Simulation summary

1. monoclinic IGZO (P2/m), iron-for-gallium substitution (Fe_{Ga}), Ga and Zn ordered in rows, charge 0, spin 5/2, about Cs symmetry, nucleus: Zn with 4 O at 1.97 to 2.00 Å, 3.32 Å from the atom with the most spin, mean of 2 alike: DD-PBE0 on HSE06 geometries (remark: the isotropic part lacks core polarization) isotropic ⁶⁷Zn hyperfine coupling a 1.08 MHz, axial ⁶⁷Zn hyperfine coupling b (A∥ = a + 2b) 0.23 MHz
2. wurtzite zinc oxide, copper-vacancy pair (Cu_{Zn}–V_{Zn}), charge -1, spin 1, about Cs symmetry, nucleus: Zn with 4 O at 1.95 to 2.03 Å, 3.22 Å from the atom with the most spin, mean of 2 alike: DD-PBE0 on HSE06 geometries (remark: the isotropic part lacks core polarization) isotropic ⁶⁷Zn hyperfine coupling a -2.65 MHz, axial ⁶⁷Zn hyperfine coupling b (A∥ = a + 2b) -0.44 MHz
3. diamond cubic silicon, zinc-iron pair (Zn_{Si}–Fe_{i}), charge -1, spin 3/2, about C3v symmetry, nucleus: Zn with 4 Si at 2.29 to 2.42 Å and 1 Fe at 2.46 Å, part of the defect, 2.46 Å from the atom with the most spin: r2SCAN on HSE06 geometries (remark: the isotropic part lacks core polarization) isotropic ⁶⁷Zn hyperfine coupling a -1.26 MHz, axial ⁶⁷Zn hyperfine coupling b (A∥ = a + 2b) -0.65 MHz